{"compound": "tungsten monocarbide (WC)", "space_group": "P6̄m2", "system": "Pt_W, rich limits set by the pure elements or spontaneous vacancies, ignoring other compounds", "method": "RPBE on r2SCAN geometries", "remark": "not checked against measurements", "solution energy of Pt under W-rich conditions, relative to bulk Pt [eV]": 3.22, "solution energy of Pt under C-rich conditions, relative to bulk Pt [eV]": 2.82}
{"compound": "titanium monosilicide (TiSi)", "space_group": "Pnma", "system": "Ag_Ti, rich limits set by the pure elements or spontaneous vacancies, ignoring other compounds", "method": "PBEsol on r2SCAN geometries", "remark": "not checked against measurements", "solution energy of Ag under Ti-rich conditions, relative to bulk Ag [eV]": 3.34, "solution energy of Ag under Si-rich conditions, relative to bulk Ag [eV]": 1.63}
{"compound": "hafnon (hafnium orthosilicate)", "system": "F_O–P_Si pair, in its lowest form at each charge", "method": "HSE", "remark": "the pair may not be bound; not checked against measurements", "lowest principal elastic dipole moment at charge +2 and E_F = E_v (positive sign: defect expands the lattice) [eV]": -0.4, "median eigenvalue of P_ij for q = +2 and E_F = E_v (positive = lattice expansion) [eV]": 1.1, "elastic dipole tensor, max. principal value (q = +2, E_F at VBM, > 0 for expansion) [eV]": 5.4}
{"compound": "RuTi", "space_group": "Pm3̄m", "system": "vacancy-assisted Ga migration, on Ru's site, paired with a vacancy of Ru", "method": "PBEsol on r2SCAN geometries", "remark": "not checked against measurements; an upper bound; activation energies built on it missed their lab check", "migration energy for three-dimensional diffusion [eV]": 4.11, "highest transition-state energy among the impurity hops, referenced to the ground-state impurity–vacancy complex [eV]": 3.34}
{"compound": "bare Si(111), with adatoms and rest atoms (2×2)", "system": "Hf atom (bonded to 4 Cl, and to Si of the surface) of intact adsorbed HfCl4, coverage 0.65 per nm²", "method": "r2SCAN+rVV10", "remark": "the real surface's full reconstruction is left out; partly dissociated, with a bond stretched by over 18%; at best metastable, as a reacted form is lower", "d_min(Hf–Cl) [Å]": 2.30, "longest Hf-Cl bond distance [Å]": 2.72, "bond length between adsorbate Hf and surface Si [Å]": 2.73, "vertical position with respect to the top non-H surface atom prior to adsorption [Å]": 1.6}
{"compound": "[TeOF₄]²⁻ dissolved in water", "system": "square pyramidal, singlet", "method": "B3LYP-D4/C-PCM with no outer waters", "bond distance between Te and F [Å]": 2.130, "r(Te-oxo) [Å]": 1.843}
{"compound": "H interstitial in an amorphous In-Ga mixed oxide (In:Ga = 1:5 by moles of metal)", "system": "180-atom sample no. 3, Fermi level at the conduction band minimum, against ½H2", "method": "HSE", "remark": "a learned potential made the glass; the activation energy is too high, to judge by measurements", "E_f + E_m (lowest formation energy, long-range migration barrier), q = +1 [eV]": 0.55}
{"compound": "monoclinic zirconium oxide", "space_group": "P2₁/c", "system": "Ba_Zr, net spin 1 μB at charge +1 and 0 μB at charge 0", "method": "HSE", "remark": "the same atoms are lower as another defect; such barriers missed their lab check, and real ones can be far lower", "classical electron capture barrier at charge +1 from the configuration coordinate diagram [eV]": 1.42}
{"compound": "diffusion of the interstitial F along the Σ5 (210)[001] symmetric tilt grain boundary in L12 Al3Sc", "method": "GGA-PBEsol", "remark": "not checked against measurements; some host atoms leave their sites in the lowest form", "segregation energy of the defect from the Al₃Sc lattice interior (negative = trapped at the boundary) [eV]": -1.12}
{"compound": "lone aluminum adatom at a B step on Al(111) whose edge has magnesium in every second site", "method": "RPBE", "remark": "the same calculation in r2SCAN+rVV10 missed its lab check on metal adatoms; the added element's arrangement is assumed", "E_ads at the step foot (vs. free atom, negative = bound) [eV]": -2.820}
{"compound": "bare C54-TiSi2(001)", "system": "Cl atom (in CH3AlCl2; bonded to Al, and to Ti of the surface; one of 2 alike) of reacted AlMeCl2 (inserted into a surface bond), coverage 0.64 per nm²", "method": "PBEsol ΔSCF on r2SCAN+rVV10 geometries", "remark": "its lab check passed, but had no case like this; the thin slab distorts; the surface is metastable, as it has a lower form; other products may be lower", "Cl 2p3/2 core-level binding energy (CLBE, Fermi-level reference, aligned to one measured peak) [eV]": 199.21}
{"compound": "ordered Hf₀.₅Zr₀.₅O₂", "space_group": "Pc", "system": "Ge_Hf, net spin 1 μB at charge -1 and 0 μB at charge -2", "method": "HSE06 + one-dimensional multiphonon theory", "remark": "one charge is never the lowest (negative U); the host also self-traps holes; other routes probably dominate; such values missed their lab check badly, and real capture can be far faster", "hole capture cross-section σ_p at 300 K via direct multiphonon emission, defect charge q = -2 before capture [cm²]": 1e-24, "hole capture cross-section σ_p at 450 K via direct multiphonon emission, defect charge q = -2 before capture [cm²]": 2.2e-23, "hole capture coefficient C_p at 300 K by direct multiphonon capture, initial charge state -2 [cm³/s]": 7.7e-18}
{"compound": "pristine Cu₂O(111)", "system": "reacted HBr (split into Br (on Cu) and H (on O)), coverage 0.81 per nm²", "method": "r2SCAN on r2SCAN+rVV10 geometries", "remark": "another termination may be more stable; the surface is metastable, as it has a lower form; includes a rearrangement of the slab; other products may be lower", "adsorption-induced vacuum level shift ΔE_vac (relative to the surface without adsorbate) [eV]": 0.08}
{"compound": "gallium(III) nitride (GaN)", "system": "As_N–B_Ga pair, charge +1, spin 1/2, about Cs symmetry, nucleus: Ga with 3 N at 1.92 to 1.93 Å and 1 As at 2.31 Å, 2.31 Å from the atom with the most spin", "method": "HSE", "remark": "the isotropic part lacks core polarization", "principal value of A(⁶⁹Ga) closest to zero [MHz]": -30.1, "⁶⁹Ga principal hyperfine coupling constant (second largest in magnitude) [MHz]": -44.2, "largest-magnitude principal value of the ⁶⁹Ga hyperfine tensor [MHz]": -44.7}
{"compound": "Cl_1 on Zn(0001)", "method": "r2SCAN+rVV10", "nearest-neighbor Zn distance at the saddle point of the minimum-barrier hop [Å]": 2.24, "height above the topmost atom of the clean surface at the saddle point of the lowest-barrier hop [Å]": 2.72, "Bader charge at the saddle point of the lowest-barrier hop [e]": -0.64, "magnitude of the adatom's Hirshfeld spin moment at the transition state of the lowest-barrier hop [μB]": 0.00}
{"compound": "clean In₀.₅Ga₀.₅As(110)", "system": "etch step *AsH2 + *AsH → *As + AsH3(g) (AsH3 forming from AsH2 and a neighbouring AsH; once the site has reacted with 3 HCl), 1.46 nm² cell", "method": "HSE06-D3(BJ)//r2SCAN+rVV10", "remark": "not checked against measurements; the alloy is an ordered stand-in; the initial surface may have a lower form; the product's form varies between like surfaces", "reaction energy, products adsorbed (before desorption) [eV]": 0.82}
{"compound": "bixbyite indium sesquioxide", "system": "Si_In–Oᵢ pair, charge +2, C1 symmetry, local vibrational mode: the 5th highest of 5, in a phonon gap", "method": "r²SCAN", "remark": "may lie within the host's longitudinal optical band", "fraction of the mode's kinetic energy on one O atom 1.93 Å from the defect Si atom": 0.03, "mode kinetic energy fraction on O at 1.37 Å from the defect's O": 0.03}
{"compound": "an O vacancy with added H near the interface of amorphous Al2O3 on amorphous SiO2", "system": "2.6 Å into the amorphous Al2O3 from interface 1", "method": "HSE", "remark": "one site in one model; this method missed its lab check", "one third of the trace of the 27Al hyperfine tensor A, atom with the most spin, charge state 0 [MHz]": 1426.6}
{"compound": "gaseous Y(iPr)Cl", "system": "name: chloro(isopropyl)yttrium", "method": "ωB97M-V//ωB97X-D3(BJ)", "remark": "not checked against measurements", "adiabatic ionization energy (AIE) [eV]": 5.54}
{"compound": "corundum (aluminium oxide)", "system": "C_O–C_O pair, charge 0, spin 1, about C1 symmetry, nucleus: Al with 5 O at 1.87 to 2.02 Å and 1 C at 1.97 Å, 2.78 Å from the atom with the most spin", "method": "HSE", "remark": "the isotropic part lacks core polarization", "smallest-magnitude principal component of A(²⁷Al) [MHz]": 85.3, "intermediate-magnitude principal value of the ²⁷Al hyperfine tensor [MHz]": 85.7, "²⁷Al principal hyperfine constant A_ii (largest in magnitude) [MHz]": 103}
{"compound": "4H-SiC(0001) slab whose top-layer Si atoms are each capped with a single H", "system": "etch step (*C)3Si• + CCl4(g) → (*C)3SiCl + CCl3(g) (the dangling bond taking Cl from CCl4), 0.98 nm² cell", "method": "r2SCAN+rVV10", "remark": "on the hexagonally stacked one of this polytype's two terraces", "vacuum-aligned HOMO level of the starting slab [eV]": -5.37, "E_LUMO − E_vac of the slab before reaction [eV]": -3.63, "slab HOMO energy vs. vacuum after reaction, with any gas-phase product removed [eV]": -6.28, "lowest unoccupied energy level of the slab relative to vacuum after the reaction step and removal of any gaseous product [eV]": -3.46}
{"compound": "initially bare Ge(100), with buckled dimers (p(2×2)), then modified (added O: 6.3 per nm²)", "system": "recoil ejection of GeO from the surface, kick along the outward normal to the group GeO as a whole with ligands that it shared with its neighbours, which has 1 Ge-O and 1 O-Ge bonds to the surface and whose Ge is outermost, 1.28 nm² cell at 0 K", "method": "PBEsol on r2SCAN geometries", "remark": "the same calculation in r2SCAN missed its lab check on differences between elements' cohesive energies", "frozen-fragment dissociation energy for loss of neutral GeO [eV]": 5.32}
{"compound": "product complex of the gas-phase protolysis Ir(cod)Cp + HI → Ir(cod)I + CpH", "system": "singlet; cod: 1,5-cyclooctadiene", "method": "r2SCAN-D4//ωB97X-D3(BJ)", "remark": "not checked against measurements", "298 K enthalpy referenced to the isolated reactants [kJ mol⁻¹]": -48.7}
{"compound": "molybdenum (Mo)", "space_group": "Im3̄m", "system": "Mo interstitial at a ⟨100⟩ edge dislocation, Burgers vector ⟨100⟩, line along ⟨011⟩, glide plane (011), one defect per 8.9 Å of line", "method": "r2SCAN on PBEsol geometries", "remark": "this method missed its lab check in other metals; may not be converged with the cell's size", "binding energy to the dislocation (positive = attractive) [eV]": 8.31}